Calculated properties

Sb$_2$S$_3$, free-standing 2D crystal, both in-plane lattice constants changed by +0.75% by optB88-vdW → hole mass (harmonic mean over directions) 1.706 m_e
Pt$_4$GeSi$_3$ (Pm) by r²SCAN (remark: doubtful: it includes the strain energy of another functional's geometry) → formation energy -0.61 eV/atom
nitratine (NaNO$_3$) (R$\bar{3}$c), (0001) plane strained biaxially by -2% by PBE → energy relative to the unstrained cell 2.410 meV/atom, mean in-plane stress, positive in tension -1.251 GPa
K$_2$AuInI$_6$ (potassium gold indium iodide) (P4/mmm) by PBE → volume 42.1 Å³/atom
AgNi$_2$Al intermetallic (F$\bar{4}$3m), P = 12 GPa by LAK → volume 12.6 Å³/atom
ferroelectric LiTaO3 (R3c) by PBEsol → lattice constant a 5.131 Å, lattice constant c 13.74 Å, density 7.502 g/cm³, mean distance to the nearest neighbour 1.936 Å, shortest distance from Ta to another atom 1.910 Å [lab value: a = 5.143, c = 13.756 Å (single crystal), density 7.5 g/cm³ (single crystal)]
Fe$_2$PtNi$_9$ intermetallic (P4/mmm), uniaxial strain ∥ [100]: -2% by PET-OMat-S (machine-learned potential) → energy relative to the unstrained cell 2.090 meV/atom, uniaxial stress, positive in tension -2.869 GPa
ZrSSe, free-standing 2D crystal, in the unit cell of PtSSe by PBEsol → ionization potential 5.60 eV
Be (P6$_3$/mmc), (0001) plane strained biaxially by +0.8% by WC → density of states within about 0.2 eV of the Fermi level 0.061 states/eV per atom
Ni2AgCuPd2 (Amm2) by MACE-MPA-0 (machine-learned potential) → formation energy 0.30 eV/atom
Zn$_2$SSe (P3m1), (0001) plane strained biaxially by +3%, remaining dimensions unchanged by HSE06 → calculated band gap 2.25 eV
Al$_2$SeS (P$\bar{6}$m2) by LDA → hole mass (harmonic mean over directions) 0.477 m_e, shear modulus (Hill average) 19.65 GPa, Young's modulus (Hill average) 49.36 GPa, elastic constant C11 108.2 GPa, elastic constant C12 28.10 GPa
CdCl4Mn, sheet, lattice parameters set to MgCdCl4 values by vdW-DF → largest spin moment on one atom 4.666 μB
Ti$_5$Mo$_2$C$_3$N$_4$ (Cm), (001) plane strained biaxially by -1.5% by PBEsol → longest distance from Ti to its first shell of neighbours 2.133 Å, strain normal to the (001) plane 1.101 %
B$_4$N$_3$P (Cm), (001) plane strained biaxially by -0.75% by PBE → calculated smallest direct gap 2.044 eV
wurtzite InN (P63mc) by HSE06 → calculated band gap 0.55 eV [lab value: band gap 0.7 eV (300 K, direct)]
hexagonal close-packed Ti by PBEsol → density of states within about 0.2 eV of the Fermi level 1.068 states/eV per atom, mean Fermi velocity 2.742 10⁵ m/s
hexagonal CdTe by Stillinger-Weber (force field) → shear modulus (Hill average) 19.94 GPa, Young's modulus (Hill average) 51.75 GPa, elastic constant C11 70.56 GPa, elastic constant C12 30.33 GPa, elastic constant C13 26.96 GPa, elastic constant C33 73.84 GPa [lab value: CdTe (F-43m): shear modulus 14 GPa (polycrystal, 298 K), Young's modulus 36.5 GPa (polycrystal, 298 K, hot-pressed Irtran)]
AgIn intermetallic (P$\bar{6}$m2), uniaxial strain ∥ [11$\bar{2}$0]: +2.25% by r²SCAN → lowest optical phonon at the zone centre (negative if imaginary) 67.25 cm⁻¹
YAu$_2$P$_2$ (yttrium gold phosphide) (I4/mmm), in the unit cell of YNi$_2$P$_2$ by LAK → density of states within about 0.2 eV of the Fermi level 0.345 states/eV per atom
CuTaS$_3$ (copper tantalum sulfide) (Pnma), (001) plane strained biaxially by +2.4%, remaining dimensions unchanged by PBEsol → hole mass (harmonic mean over directions) 1.128 m_e, energy relative to the unstrained cell 8.752 meV/atom, mean in-plane stress, positive in tension 3.016 GPa
FeGeSi (Ima2), ferromagnetic configuration by PBEsol → volume 12.9 Å³/atom
Cs$_3$BrI$_2$ (P4/mmm) by LDA → hole mass (harmonic mean over directions) 1.028 m_e, shear modulus (Hill average) 11.04 GPa, Young's modulus (Hill average) 27.67 GPa, elastic constant C11 34.50 GPa, elastic constant C12 10.43 GPa
HgZnTe$_2$ (mercury zinc telluride) (P3m1), P3m1 site ordering, fraction of unlike pairs = 17% by LAK (remark: doubtful: it includes the strain energy of another functional's geometry) → formation energy -0.29 eV/atom